B27 TiSi, (1 0 0)-oriented surface, 9.7 Å film by BLYP → electronic DOS in a window of about ±0.2 eV centered on the Fermi energy 0.639 states/eV per atom
Co2C [Pnnm], (0 0 1)-oriented surface, 5.7 Å film by DFT (PBE) → electronic DOS in a window of about ±0.2 eV centered on the Fermi energy 1.542 states/eV per atom
hcp Rh [P63/mmc], (0001)-oriented surface, 19.5 Å film by DFT (LDA) → electronic DOS in a window of about ±0.2 eV centered on the Fermi energy 1.732 states/eV per atom
Pt2Pd3, (100) slab, about 8 Å thick ({211} on the underlying cubic axes) by DFT (LDA) → electronic DOS in a window of about ±0.2 eV centered on the Fermi energy 2.073 states/eV per atom
AuSbS2 [P4mm] by DFT (LDA) → electronic DOS in a window of about ±0.2 eV centered on the Fermi energy 0.231 states/eV per atom, average band velocity magnitude at EF 10.48 10⁵ m/s
TaWO4 [Cmmm] by PW91 → electronic DOS in a window of about ±0.2 eV centered on the Fermi energy 0.515 states/eV per atom
1T-TiSe2 by PBE+D3(BJ) → electronic DOS in a window of about ±0.2 eV centered on the Fermi energy 0.310 states/eV per atom, average band velocity magnitude at EF 4.195 10⁵ m/s
Si2C [Fd-3m], (001) surface, 10.1 Å film by DFT (PBE) → electronic DOS in a window of about ±0.2 eV centered on the Fermi energy 0.355 states/eV per atom
NiCoO2 [R-3m], (11-20)-oriented surface, 7.0 Å film by DFT (PBE) → electronic DOS in a window of about ±0.2 eV centered on the Fermi energy 0.698 states/eV per atom
orthorhombic PtSi [Pnma] by optB88-vdW → electronic DOS in a window of about ±0.2 eV centered on the Fermi energy 0.230 states/eV per atom
gamma-CuTi-type ZrAg by rev-vdW-DF2 → electronic DOS in a window of about ±0.2 eV centered on the Fermi energy 0.576 states/eV per atom, average band velocity magnitude at EF 4.841 10⁵ m/s
fcc Ag by SCC-DFTB (tight binding) → electronic DOS in a window of about ±0.2 eV centered on the Fermi energy 0.337 states/eV per atom, average band velocity magnitude at EF 11.67 10⁵ m/s
CoFe [Imma] by DFT (PBEsol) → electronic DOS in a window of about ±0.2 eV centered on the Fermi energy 0.694 states/eV per atom, average band velocity magnitude at EF 3.799 10⁵ m/s, spin polarization near the Fermi level -56.42 %, maximum spin magnetic moment on a single atom 2.625 μ_B; vs experiment: CoFe (Pm-3m): ordered moment 2.9 μB (for Fe)
hcp Y [P63/mmc], (10-11) surface, 5.4 Å film by WC → electronic DOS in a window of about ±0.2 eV centered on the Fermi energy 2.322 states/eV per atom
TaMoGe2Si2, (100) slab, about 8 Å thick (on the ordered crystal's own axes), with C for the outermost Ge by DFT (PBEsol) → electronic DOS in a window of about ±0.2 eV centered on the Fermi energy 0.520 states/eV per atom
ordered Ta0.25Nb0.75Ru [Cmmm] by DFT (PBE) → electronic DOS in a window of about ±0.2 eV centered on the Fermi energy 0.880 states/eV per atom
Heusler ScCu2In [Fm-3m], (1 1 0)-oriented surface, 4.5 Å film by DFT (PBE) → electronic DOS in a window of about ±0.2 eV centered on the Fermi energy 0.652 states/eV per atom
L12 Zr3Al, (1 1 1)-oriented surface, 10.1 Å film by WC → electronic DOS in a window of about ±0.2 eV centered on the Fermi energy 1.493 states/eV per atom
rock-salt HfC, (1 1 0)-oriented surface, 6.5 Å film by DFT (PBE) → electronic DOS in a window of about ±0.2 eV centered on the Fermi energy 0.270 states/eV per atom
PtCu2 [I4/mmm], (1 0 0)-oriented surface, 5.5 Å film by DFT (PBE) → electronic DOS in a window of about ±0.2 eV centered on the Fermi energy 0.621 states/eV per atom
CoSn2 [I4/mcm], (1 0 1)-oriented surface, 10.2 Å film by DFT (PBE) → electronic DOS in a window of about ±0.2 eV centered on the Fermi energy 0.748 states/eV per atom
FeSnAs [Pmn21], (100) surface, 4.5 Å film by DFT (PBEsol) (remark: doubtful) → electronic DOS in a window of about ±0.2 eV centered on the Fermi energy 1.210 states/eV per atom
RhPt [P4/mmm] by DFT (LDA) → electronic DOS in a window of about ±0.2 eV centered on the Fermi energy 1.828 states/eV per atom
Ag2NiSn, (100) slab, about 9 Å thick (on the ordered crystal's own axes), with Co for the outermost Ni by DFT (PBE) → electronic DOS in a window of about ±0.2 eV centered on the Fermi energy 0.738 states/eV per atom, spin polarization near the Fermi level -27.23 %, maximum spin magnetic moment on a single atom 1.298 μ_B